Y2SnC (No. 166); PBEsol; atomic volume: 21.8 Å^3/atom
Ga4AlP3As2 (No. 160); PBEsol; atomic volume: 21.2 Å^3/atom